First-principles data

Q: What does r2SCAN+rVV10 give for PtIrBa₄ (space group C2/c)?
A: The formation enthalpy is -0.37 eV atom⁻¹.

Task: estimate the r2SCAN result for Na3Ca2OsO6 (space group C2/m).
Answer: average QTAIM charge of Na 0.87 e, average QTAIM charge of Ca 1.54 e, average QTAIM charge of Os 2.22 e and average QTAIM charge of O -1.32 e